First-principles data

optB88-vdW//rev-vdW-DF2 gives the reaction Mo((CH3)3CN)2(N(CH3)2)2* → Mo((CH3)3CN)2(N(CH3)2)* + N(CH3)2* on Mo/Si-terminated tetragonal MoSi2(110) (remark: the same calculation in rev-vdW-DF2 missed its lab check; only an estimate, as no saddle converged) an activation energy from the adsorbed reactant of 0.56 eV and a transition-state energy relative to the gas-phase reactant of -2.71 eV.
rev-vdW-DF2 gives the GaAs(110)-supported Mg_4 cluster (bare support) (unreacted with the surface) (remark: the same calculation in r2SCAN+rVV10 missed its lab check; a larger cell may hold a lower, longer shape; the heaped form may be barely stable, or a saddle; the flat form isn't level) an energy change on going from the flat-lying to the heaped or upright form of 1.32 eV.